{"formula": "K2PdS2", "sg": "No. 36", "case": "(010)-oriented surface, 17.2 Å film", "xc": "TASK", "ionization energy [eV]": 2.7}
{"formula": "BiAs3", "sg": "No. 166", "case": "(0001)-oriented surface, 11.0 Å film", "xc": "WC", "density of states N(E) averaged over approximately EF ± 0.2 eV [states/eV per atom]": 0.190}
{"formula": "MgAuZn2", "sg": "No. 139", "xc": "r2SCAN", "density of states N(E) averaged over approximately EF ± 0.2 eV [states/eV per atom]": 0.194, "avg. Fermi velocity vF [10⁵ m/s]": 11.26}
{"formula": "SnPt3S2Se6", "case": "neutral Se vacancy (site 2 of 6) in a sheet, 36-atom cell, from the pure elements", "xc": "r2SCAN", "defect formation enthalpy ΔHf [eV]": 2.1}
{"formula": "Ca4BiTe2Br", "sg": "I4/mmm", "case": "(100) surface, 12.5 Å film", "xc": "HSE06", "ionization energy [eV]": 4.4}
{"formula": "CsSrCO3F", "sg": "No. 38", "case": "lanthanum substitutional on strontium, 1 in 4", "xc": "PBEsol", "remark": "doubtful: it relaxed to a cell whose proportions differ from the given one's by over 8%", "substitution energy E_sub [eV]": 1.7}
{"formula": "W3MoCu2Al10", "sg": "No. 123", "case": "lead substitutional on aluminum (next to 6 Al, 2 Cu, 1 Mo and 3 W), 1 in 20", "xc": "PBEsol", "substitution energy E_sub [eV]": 2.5}
{"formula": "Sc3Zn2Ga", "sg": "No. 164", "case": "(11-20)-oriented surface, 4.7 Å film", "xc": "PBEsol", "theoretical VBM–CBM gap [eV]": 0.0}